Compound	Case	Functional	Remark	Result
product complex of the gas-phase protolysis MoCp(CO)2(NO) + HI → MoI(CO)2(NO) + CpH	spin multiplicity 1	ωB97X-D3(BJ)	-	Mo-C distance (bond that the reaction breaks) 2.26 Å; Mo-C Mayer bond order (bond that the reaction breaks) 1.61; H-I distance (bond that the reaction breaks) 2.69 Å; H-I Mayer bond order (bond that the reaction breaks) 0.02; Mo-I distance (bond that the reaction forms) 2.80 Å; Mo-I Mayer bond order (bond that the reaction forms) 0.87
gaseous Mo(iPr)F5⁻	doublet, anion of: pentafluoro(isopropyl)molybdenum	ωB97X-D3(BJ)	-	Mo-C distance (center to ligand) 2.150 Å; shortest Mo-F distance (center to ligand) 1.866 Å; longest Mo-F distance (center to ligand) 1.932 Å; smallest C-Mo-F angle 78 degrees; largest C-Mo-F angle 157 degrees; smallest F-Mo-F angle 79 degrees
gaseous MoCp2⁺	quartet, cation of: bis(cyclopentadienyl)molybdenum	ωB97X-D3(BJ)	-	Mo-C distance (center to ligand) 2.321 Å; Cp-Mo-Cp angle 179 degrees
reactant complex of the gas-phase protolysis MoH2Cp2 + HI → MoH2CpI + CpH	spin multiplicity 1	ωB97X-D3(BJ)	-	Mo-C distance (bond that the reaction breaks) 2.23 Å; Mo-C Mayer bond order (bond that the reaction breaks) 2.45; H-I distance (bond that the reaction breaks) 1.66 Å; H-I Mayer bond order (bond that the reaction breaks) 0.85; Mo-I distance (bond that the reaction forms) 4.22 Å; Mo-I Mayer bond order (bond that the reaction forms) 0.05
gaseous MoMe	name: methylmolybdenum	ωB97X-D3(BJ)	-	Mo-C distance 2.127 Å
gaseous Mo(CO)2(CNMe)⁻	doublet, anion of: dicarbonyl(methyl isocyanide)molybdenum	ωB97X-D3(BJ)	-	Mo-C distance (center to ligand) 1.898 Å; smallest C-Mo-C angle 81 degrees; largest C-Mo-C angle 85 degrees
transition state of the gas-phase ligand exchange MoCp(CO)2(NO) + AlCl3 → MoCl(CO)2(NO) + AlCpCl2	step 1 of 2 on the singlet surface	ωB97X-D3(BJ)	-	Mo-C distance (bond that the reaction breaks) 2.41 Å; Mo-C Mayer bond order (bond that the reaction breaks) 1.24; Al-Cl distance (bond that the reaction breaks) 2.15 Å; Al-Cl Mayer bond order (bond that the reaction breaks) 0.89; Mo-Cl distance (bond that the reaction forms) 2.90 Å; Mo-Cl Mayer bond order (bond that the reaction forms) 0.34
gaseous Mo(CO)2(PMe3)⁺	doublet, cation of: dicarbonyl(trimethylphosphine)molybdenum	ωB97X-D3(BJ)	-	Mo-C distance (center to ligand) 1.936 Å; Mo-P distance 2.389 Å; C-Mo-C angle 80 degrees; smallest C-Mo-P angle 88 degrees; largest C-Mo-P angle 89 degrees
gaseous Mo(vinyl)F5	name: pentafluoro(vinyl)molybdenum	ωB97X-D3(BJ)	-	Mo-C distance (center to ligand) 2.098 Å; shortest Mo-F distance (center to ligand) 1.835 Å; longest Mo-F distance (center to ligand) 1.841 Å; smallest C-Mo-F angle 78 degrees; largest C-Mo-F angle 130 degrees; smallest F-Mo-F angle 80 degrees
gas-phase ligand exchange Mo(CH2CHCH2)Cp(CO)2 + SiH2Cl2 → MoCpCl(CO)2 + SiH2ClCH2CHCH2	-	ωB97X-D3(BJ)	-	Mo-C distance (reacting bond in the first reactant) 2.20 Å; Mo-C Mayer bond order (reacting bond in the first reactant) 1.98; Hirshfeld charge on the Mo in the first reactant 0.38 e; Si-Cl distance (reacting bond in the second reactant) 2.04 Å; Si-Cl Mayer bond order (reacting bond in the second reactant) 1.18; Hirshfeld charge on the Si in the second reactant 0.35 e
gaseous Mo(CO)2(N2)⁻	doublet, anion of: dicarbonyl(dinitrogen)molybdenum	ωB97X-D3(BJ)	-	Mo-C distance (center to ligand) 1.891 Å; Mo-N distance (center to ligand) 1.977 Å; C-Mo-C angle 83 degrees; C-Mo-N angle 89 degrees
the gas-phase reaction MoOCl4 + Si(CH3)(OSiH3)3 → MoO(CH3)Cl3 + SiCl(OSiH3)3	second reactant: a molecular model of a methyl; surface modeled: a low-k organosilicate	ωB97X-D3(BJ)	-	Mo-C distance (new bond in the first product) 2.16 Å; Mo-C Mayer bond order (new bond in the first product) 1.03; Hirshfeld charge on the Mo in the first product 0.81 e; Si-Cl distance (new bond in the second product) 2.06 Å; Si-Cl Mayer bond order (new bond in the second product) 1.12; Hirshfeld charge on the Si at the reaction site in the second product 0.57 e
gaseous MoMeCl4⁻	triplet, anion of: tetrachloro(methyl)molybdenum	ωB97X-D3(BJ)	-	Mo-C distance 2.080 Å; shortest Mo-Cl distance (center to ligand) 2.282 Å; longest Mo-Cl distance (center to ligand) 2.393 Å; smallest C-Mo-Cl angle 88 degrees; largest C-Mo-Cl angle 117 degrees; smallest Cl-Mo-Cl angle 91 degrees
gaseous Mo(CF3)F5⁺	doublet, rearranged, cation of: pentafluoro(trifluoromethyl)molybdenum	ωB97X-D3(BJ)	-	Mo-C distance 3.428 Å; shortest Mo-F distance 1.768 Å
transition state of the gas-phase reaction Mo(MeCp)(CO)2(NO) + Si(NH2)4 → Mo(NH2)(CO)2(NO) + Si(NH2)3(cyclo[C(CH3)CHCHCHCH])	singlet path, step 1 of 2; second reactant: a molecular model of an amino group; surface modeled: silicon nitride	ωB97X-D3(BJ)	another of the model's groups binds in the highest saddle, which may lie too low	Mo-C distance (bond that the reaction breaks) 2.50 Å; Mo-C Mayer bond order (bond that the reaction breaks) 0.60; Si-N distance (bond that the reaction breaks) 1.91 Å; Si-N Mayer bond order (bond that the reaction breaks) 0.83; Mo-N distance (bond that the reaction forms) 2.19 Å; Mo-N Mayer bond order (bond that the reaction forms) 0.54